Simulation summary

compound; space group; system; method; theoretical smallest direct gap [eV]; observed
Cs4TiSnCl12; P4/mmm; at 0.5 GPa; HSEsol; 3.659; -
PbGe3Si2N8; Pm; -3.6% uniaxial strain along [010]; PBE; 1.018; -
KScTi2O6; Amm2; -; SCAN; 3.453; -
LaLuAl2O6; I-42m; uniaxial [110] strain of -2%; r2SCAN+rVV10; 4.245; -
cesium hexaiodostannate double perovskite; -; uniaxial [111] strain of -1.5%; PBE; 0.238; -
BaSrHf2O6; Imm2; +1.12% shear strain between [100] and [010]; HSE06@PBE; 5.656; -
MgZn4S5; I-4; -; PBEsol+D3(BJ); 2.248; -
wurtzite beryllium oxide; P6_3mc; uniaxial [0001] strain of -1.5%; HSE06@PBE; 9.547; unstrained BeO (P63mc): band gap = 10.6 eV
scheelite strontium tungstate; -; uniaxial [001] strain of +3.6%; PBEsol; 4.385; -
Na3BS3; C2/c; +4.5% shear strain between [001] and [010]; LDA; 2.471; -
Cs2RbYF6; Fm-3m; -; PBE; 6.229; -
double perovskite barium magnesium tungstate; Fm-3m; (001) biaxial strain, ε = -1.6%; HSE06@PBE; 4.741; -